{"formula": "aqueous [Zn(H2PO4)2(H2O)3]", "case": "trigonal bipyramidal, singlet, ligand bound by 2 phosphoryl O, protonated at phosphoryl O ×4; ligand, in any protonation state: phosphate", "xc": "B3LYP-D4/C-PCM with no outer waters", "O-H bond length of the most positive H [Å]": 0.972, "zero-point energy [kJ/mol]": 398.6, "coordination number of Zn": 5}
{"formula": "[SbF(OH)2(H2O)] species in an aqueous medium", "case": "sawhorse geometry, spin singlet", "xc": "B3LYP-D4/C-PCM with no outer waters", "O-H bond length of the most positive H [Å]": 0.971, "zero-point energy [kJ/mol]": 132.7, "coordination number of Sb": 4}
{"formula": "[Pd(C6H5N3)(H2O)3]2+ (solvent: water)", "case": "square planar, singlet, ligand bound by 1 ring N, protonated at ring N; ligand, in any protonation state: benzotriazole", "xc": "B3LYP-D4/C-PCM with no outer waters", "O-H bond length of the most positive H [Å]": 0.975, "zero-point energy [kJ/mol]": 489.1, "coordination number of Pd": 4}
{"formula": "[Zr(C10H12N2O8)(H2O)2] species in an aqueous medium", "case": "dodecahedral, singlet, ligand bound by 2 amine N and 4 carboxyl O; ligand, in any protonation state: ethylenediaminetetraacetate", "xc": "B3LYP-D4/C-PCM with no outer waters", "O-H bond length of the most positive H [Å]": 0.972, "zero-point energy [kJ/mol]": 759.1, "coordination number of Zr": 8}
{"formula": "aqueous [Cu(C2H3O3)(H2O)4]⁺", "case": "octahedral, doublet, ligand bound by 1 alcohol OH and 1 carboxyl O, protonated at coordinated alcohol O; ligand, in any protonation state: glycolate", "xc": "B3LYP-D4/C-PCM with no outer waters", "O-H bond length of the most positive H [Å]": 0.973, "zero-point energy [kJ/mol]": 402.1, "coordination number of Cu": 6}
{"formula": "aqueous [Mn(OH)3(H2O)3]", "case": "octahedral, quintet", "xc": "B3LYP-D4/C-PCM with no outer waters", "O-H bond length of the most positive H [Å]": 0.972, "zero-point energy [kJ/mol]": 289.7, "coordination number of Mn": 6}
{"formula": "[Co(C2H4NO2)2(H2O)2] species in an aqueous medium", "case": "octahedral, quartet, ligand bound by 2 amine N and 2 carboxyl O; ligand, in any protonation state: glycinate", "xc": "B3LYP-D4/C-PCM with no outer waters", "O-H bond length of the most positive H [Å]": 0.971, "zero-point energy [kJ/mol]": 494.6, "coordination number of Co": 6}
{"formula": "[Ce(C2H4O2)(OH)(H2O)7]3+ cation in aqueous media", "case": "capped square antiprismatic, singlet, ligand bound by 1 carboxyl O, protonated at carboxyl O; ligand, in any protonation state: acetate", "xc": "B3LYP-D4/C-PCM with no outer waters", "O-H bond length of the most positive H [Å]": 0.972, "zero-point energy [kJ/mol]": 642.5, "coordination number of Ce": 9}